DFT results

Calculations on rhombohedral Pd₄Mo (space group R3̄m) with HSE06 hybrid DFT yield a calculated band gap of 0.00 eV.
With DFT (PBEsol), we obtain for Fr2Au6Se3S (space group Cm) a formation energy of -0.39 eV per atom.
Calculations on orthorhombic InAlPAs (space group Pmm2) (biaxial ε∥ = -3.6%, (010) plane) with r2SCAN meta-GGA yield a calculated band gap of 1.17 eV.
With r2SCAN meta-GGA, we obtain for rhombohedral CsC₂N₂Br (space group R3̄m) a mean electron effective mass of 0.98 electron masses.
Calculations on monoclinic Nb₂Ta (space group C2/m) (+1.5% axial strain in the [100] direction) with rev-vdW-DF2 yield a volume of 17.9 Å³ per atom.
With GW (G0W0 from HSE06), we obtain for AgHg2GaSe3S (space group Cm) a calculated band gap of 0.72 eV.
With AM05, we obtain for monoclinic Ba₂SrCaC₄O₁₂ (space group Pm) (remark: doubtful: it includes the strain energy of another functional's geometry) an energy of mixing from BaCaC2O6 and BaSrC2O6 in the P21/m structure of 3.339 meV/atom.
Calculations on orthorhombic BaCu₃O₄ (space group Cmmm) (+4.5% axial strain in the [001] direction) with r2SCAN meta-GGA (remark: without LO-TO splitting) yield a highest zone-center phonon frequency of 604 cm⁻¹.
With SevenNet-l3i5+D3(BJ) (machine-learned potential), we obtain for Rb2KNbO4 (space group I-42m) an elastic constant C44 of 8.50 GPa, a Poisson's ratio (Hill average) of 0.381, a longitudinal speed of sound in a polycrystal of 3.793 km/s, a transverse speed of sound in a polycrystal of 1.664 km/s and an elastic Debye temperature of 195.4 K.
With DFT (PBEsol), we obtain for orthorhombic Al₃NbO₇ (space group Cmcm) a lowest optical phonon at the zone centre (negative if imaginary) of -151.8 cm⁻¹.
Calculations on tetragonal CoPd₃ (space group P4/mmm) (biaxial ε∥ = -1%, (001) plane) with r2SCAN meta-GGA (remark: without LO-TO splitting) yield a highest zone-center phonon frequency of 244 cm⁻¹.
With HSE06 hybrid DFT, we obtain for orthorhombic BaPb₃S₄ (space group Cmmm) (+1.6% axial strain in the [010] direction) a calculated band gap of 1.42 eV.